With DFT-PBEsol, we obtain for BiPbP$_{12}$ (space group P$\bar{1}$) a cell length a of 5.701 Å, a c lattice constant of 7.023 Å, a ρ$_{calc}$ of 5.097 g/cc, a ⟨d$_{NN}$⟩ of 2.353 Å, a minimum first-shell distance around Bi of 2.861 Å and a maximum first-shell bond length around bismuth of 2.871 Å.